Computed values

At the HSE06 level, an ultrathin sheet of ordered InTe0.5Se0.5 (R3m) (3-layer) (remark: doubtful) shows an ionisation energy of 5.16 eV.
According to PBE, Pt substituting for Ir in A15 Ti3Ir (Pm-3n) (1 in 8) has a DOS within ~0.4 eV of E_F of 1.311 states/eV per atom.
According to PBE, the (100) surface of Sr2Pt2Cd (Immm) (6.8 Å film) (remark: doubtful) has a DOS within ~0.2 eV of E_F of 0.345 states/eV per atom.
At the HSE03 level, a carbon atom occupying a nitrogen lattice site (C_N) (site 1 of 7) in Y2Sc2In3N7 (Imm2) (14.3% C-doped) shows a theoretical highest occupied to lowest unoccupied eigenvalue gap of 0.000 eV.